At the HSE06 hybrid DFT level, Ca2PtInN in No. 123 shows an average DOS within approximately ±0.2 eV of the Fermi level of 0.438 states/eV per atom, an isotropic shear modulus μ (Hill approximation) of 37.41 GPa, an E_Hill of 96.36 GPa, a C11 of 129.6 GPa, a C12 of 10.40 GPa and a C13 of 71.70 GPa.

At the DFT-LDA level, NiAl in No. 38 shows an average DOS within approximately ±0.2 eV of the Fermi level of 0.614 states/eV per atom.

At the r2SCAN-L level, MoIr3 in P63/mmc shows an average DOS within approximately ±0.2 eV of the Fermi level of 0.644 states/eV per atom.

According to HSE06 hybrid DFT, Hf3Al2B4 in No. 155 (uniaxial strain ∥ [1-100]: +0.8%) has an average DOS within approximately ±0.2 eV of the Fermi level of 0.112 states/eV per atom, a strain energy of 0.747 meV atom⁻¹ and an applied uniaxial stress (σ > 0 for tension) of 2.471 GPa.

At the HSE06 hybrid DFT level, InTeS in No. 63 (under 4.5 GPa pressure) (remark: doubtful: the k-points may have missed a band edge, or a crossing of bands) shows an average DOS within approximately ±0.2 eV of the Fermi level of 0.052 states/eV per atom.

At the DFT-LDA level, TiV2Si2 in No. 127 shows an average DOS within approximately ±0.2 eV of the Fermi level of 0.369 states/eV per atom.

At the PBEsol+D3(BJ) level, CaLiBi in I4/mmm shows an average DOS within approximately ±0.2 eV of the Fermi level of 0.298 states/eV per atom.

At the DFT (PBEsol) level, Ti3Co in No. 194 shows an average DOS within approximately ±0.2 eV of the Fermi level of 1.571 states/eV per atom.

At the AM05 level, La4SiSeS2 in No. 10 (at the lattice parameters of Y4SiSeS2) shows an average DOS within approximately ±0.2 eV of the Fermi level of 0.393 states/eV per atom.

At the HISS+SOC level, NbRh2Cu in No. 225 shows an average DOS within approximately ±0.2 eV of the Fermi level of 0.162 states/eV per atom and an average Fermi velocity of 5.986 10⁵ m/s.

At the vdW-DF-cx level, SrCrF6 in No. 148 shows an average DOS within approximately ±0.2 eV of the Fermi level of 0.957 states/eV per atom, a degree of spin polarisation around EF of 100 % and a largest on-site spin moment of 1.807 Bohr magnetons.

At the HSE06 hybrid DFT level, RhCuAl2 in No. 123 shows an average DOS within approximately ±0.2 eV of the Fermi level of 0.215 states/eV per atom and an average Fermi velocity of 9.483 10⁵ m/s.

At the DFT-LDA level, Al5Sn in No. 65 shows an average DOS within approximately ±0.2 eV of the Fermi level of 0.401 states/eV per atom.

According to AM05, Sn3Se4 in No. 12 has an average DOS within approximately ±0.2 eV of the Fermi level of 0.399 states/eV per atom.

At the HSE06 hybrid DFT level, Pd5Sn in C2/m (+3% biaxial strain in the (010) plane, other dimensions held) shows an average DOS within approximately ±0.2 eV of the Fermi level of 0.385 states/eV per atom, a strain energy of 27.69 meV atom⁻¹ and an avg. in-plane stress (+ = tension) of 8.637 GPa.

At the rVV10 level, L12 Pt3Ag in Pm-3m (+1.6% uniaxial strain along [001]) shows an average DOS within approximately ±0.2 eV of the Fermi level of 1.003 states/eV per atom, an average Fermi velocity of 3.928 10⁵ m/s, a strain energy of 1.271 meV atom⁻¹ and an applied uniaxial stress (σ > 0 for tension) of 1.547 GPa.

According to r2SCAN meta-GGA, CSi3 in No. 63 has an average DOS within approximately ±0.2 eV of the Fermi level of 0.079 states/eV per atom.

At the DFT (PBEsol) level, La2YTi in No. 47 shows an average DOS within approximately ±0.2 eV of the Fermi level of 1.394 states/eV per atom, an average Fermi velocity of 2.893 10⁵ m/s, an isotropic shear modulus μ (Hill approximation) of 21.15 GPa, an E_Hill of 53.89 GPa, a directionally averaged bare plasma frequency of 4.154 eV and an in-plane Drude plasma frequency of 4.480 eV.

At the HSE06 hybrid DFT level, Ti3MoCu2 in No. 164 shows an average DOS within approximately ±0.2 eV of the Fermi level of 0.900 states/eV per atom.

At the rev-vdW-DF2 level, InPbTe in No. 166 shows an average DOS within approximately ±0.2 eV of the Fermi level of 0.196 states/eV per atom.

According to AM05, Re3Si4 in No. 139 (under 8 GPa pressure) has an average DOS within approximately ±0.2 eV of the Fermi level of 0.381 states/eV per atom.

According to WC, full-Heusler LuPd2Sn has an average DOS within approximately ±0.2 eV of the Fermi level of 0.444 states/eV per atom and an average Fermi velocity of 5.757 10⁵ m/s.

At the HSE06 hybrid DFT level, Lu2S in P63mc shows an average DOS within approximately ±0.2 eV of the Fermi level of 0.699 states/eV per atom.

At the r2SCAN+rVV10 level, ZrTa7 in No. 123 shows an average DOS within approximately ±0.2 eV of the Fermi level of 1.409 states/eV per atom.

At the LDA (VWN) level, Sc2Si3 in Fdd2 shows an average DOS within approximately ±0.2 eV of the Fermi level of 0.384 states/eV per atom.

At the r2SCAN meta-GGA level, D022 VNi3 in I4/mmm shows an average DOS within approximately ±0.2 eV of the Fermi level of 0.616 states/eV per atom, an average Fermi velocity of 2.907 10⁵ m/s, a directionally averaged bare plasma frequency of 3.898 eV, an in-plane Drude plasma frequency of 3.884 eV, an intraband plasma energy for polarisation parallel to the c axis of 3.925 eV and a (ρλ)_avg over directions of 12.16 10⁻¹⁶ Ω m².

At the DFT-LDA level, PdAu3 in No. 25 (remark: doubtful) shows an average DOS within approximately ±0.2 eV of the Fermi level of 0.393 states/eV per atom and an average Fermi velocity of 7.567 10⁵ m/s.

According to WC, YMgGa in No. 186 (under 4 GPa pressure) has an average DOS within approximately ±0.2 eV of the Fermi level of 0.630 states/eV per atom.

At the DFT-LDA level, MgPtTe in No. 216 shows an average DOS within approximately ±0.2 eV of the Fermi level of 0.161 states/eV per atom and an average Fermi velocity of 6.469 10⁵ m/s.

At the DFT-LDA level, ordered HgSe0.75Te0.25 in No. 166 (remark: doubtful) shows an average DOS within approximately ±0.2 eV of the Fermi level of 0.476 states/eV per atom.

At the HSE06 hybrid DFT level, Ca2PtN2 in No. 139 shows an average DOS within approximately ±0.2 eV of the Fermi level of 0.573 states/eV per atom.

At the r2SCAN meta-GGA level, NbAu5 in No. 65 (remark: doubtful: the average over energy may be far from the value at the Fermi level itself, and can even change the other way) shows an average DOS within approximately ±0.2 eV of the Fermi level of 0.788 states/eV per atom.